Within hybrid DFT (HSE06), the C_O–Ti_In center in bixbyite indium sesquioxide (charge +2, spin 1/2, on the In site with 6 O at a mean 2.19 Å, about C1 symmetry, nucleus: In with 5 O at 2.16 to 2.20 Å and 1 C at 2.40 Å, 2.4 Å from the atom with the most spin) is found to have a quadrupolar coupling constant CQ of ¹¹⁵In of 119 MHz, an asymmetry parameter of the electric-field-gradient (EFG) tensor of 0.37, a ∫(ρ↑ − ρ↓) dV over the atom's Voronoi cell of 0.045 electrons, a net s-electron spin within the atom's projector augmented-wave sphere of 0.015 electrons, a spin-up minus spin-down p occupation in the atom's PAW sphere of 0.019 electrons and a d-orbital spin population in the atom's PAW sphere of 0.009 electrons.
Within DD-PBE0 on HSE06 geometries, W on In's site next to interstitial F in InGaZnO4 (P2/m) (Ga and Zn ordered in rows, charge +1, spin 1/2, on the In site with 6 O at a mean 2.19 Å, about Cs symmetry, nucleus: In with 6 O at 2.12 to 2.32 Å, 3.32 Å from the atom with the most spin, mean of 2 alike) (remark: sensitive to the k-mesh; the sign means little, as η is near 1) is found to have a quadrupolar coupling constant CQ of ¹¹⁵In of 186 MHz.